DFT results

Compound & Symmetry & Case & Theory & Formation energy [eV] \\
\hline
K3WS4 & I-43m & neutral potassium monovacancy (V_K), vs. pure elements, 32 atoms/cell & r2SCAN+SOC & 1.11 \\
TiMo3 & Cmmm & neutral Mo vacancy (next to 6 Mo and 2 Ti), 36-atom cell, Mo-rich & DFT (r2SCAN) & 3.53 \\